Computed values

Calculations on a freestanding (010)-oriented antipolar Pbca HfO<sub>2</sub> thin film with a thickness of 6 cation layers (indexed on a 10.0 × 5.2 × 5.0 Å cell, at +3% biaxial strain, bare) with PBEsol on r2SCAN+rVV10 geometries (remark: not checked against measurements) yield a surface energy (mean of both faces, relative to the equally strained crystal) of 1.46 J/m^2, a relative energy (unstrained monoclinic P21/c bulk taken as zero) of 522.4 meV per cation, an E<sub>rel</sub> of the parent bulk at equal strain (ref. unstrained bulk m-phase, P21/c) of 117.1 meV per cation and an absolute vacuum-level difference between the two surfaces of 0.00 eV.
Calculations on a free-standing (100) film of 6 cation layers cut from polar orthorhombic (Pca21) ZrO2 (polar axis c, at +3% biaxial strain, bare) with r2SCAN on r2SCAN+rVV10 geometries (remark: not checked against measurements; it may have no barrier to the lower form; only metastable) yield a surface energy (mean of both faces, relative to the equally strained crystal) of 1.64 J/m^2, a relative energy (unstrained monoclinic P21/c bulk taken as zero) of 585.6 meV per cation and an absolute vacuum-level difference between the two surfaces of 0.16 eV.